We ran r²SCAN+U on Li7V2O6F3 (C2/m) and found that its shear modulus is 72 GPa and its Young's modulus E is 175 GPa.

We ran PBEsol on Ba6NiIn2 (P-62m) and found that its shear modulus is 4 GPa and its Young's modulus E is 12 GPa.

We ran r2SCAN on titanium dicarbide (TiC₂) (C2/c, #15) and found that its shear modulus is 40 GPa and its Young's modulus E is 109 GPa.

When LiSc5Zr3N9 (Imm2) is calculated with r2SCAN, the shear modulus is 161 GPa and the Young's modulus E is 387 GPa.

We ran r²SCAN+U on BaNi2F6 (P4/m) and found that its shear modulus is 41 GPa and its Young's modulus E is 106 GPa.

When Hg1 La2 O4 (P3̄m1, #164) is calculated with r2SCAN, the shear modulus is 17 GPa and the Young's modulus E is 48 GPa.

When ordered Mg₀.₅Zn₀.₅O (P4̄m2, #115) is calculated with r2SCAN, the shear modulus is 46 GPa and the Young's modulus E is 124 GPa.

When Ag3 Hf1 Pd2 (P4/mmm, #123) is calculated with PBEsol, the shear modulus is 49 GPa and the Young's modulus E is 132 GPa.